Simulation summary

We ran RPBE//rev-vdW-DF2 on the reaction N2H4* → 2 NH2* on Mo(110) precovered with 7.1 F per nm² (1.12 nm² cell) (remark: not checked against measurements; the layer rearranges into a higher form than its reference, and a lower one may exist) and found that its reaction energy with each species adsorbed separately is -1.94 eV.
We ran HSE06-D3(BJ)//r2SCAN+rVV10 on the reaction O-H* + Ru(EtCp)2 → O-Ru(EtCp)* + EtCpH (Ru(EtCp)2 = bis(ethylcyclopentadienyl)ruthenium) at a full inhibitor layer of butylphosphonic acid (bound by BuPO3H2 + OH* → PC4H10O3* + H2O; 4.7 per nm²), less one molecule per cell, on a-Ta2O5 (4.7 OH/nm²) (1.27 nm² surface unit cell) (remark: not checked against measurements; one patch of a glass that a learned potential made; the reference layer relaxed to a lower form; the slab has a lower form) and found that its ΔE_rxn (separated reactants → adsorbed products) is 1.68 eV.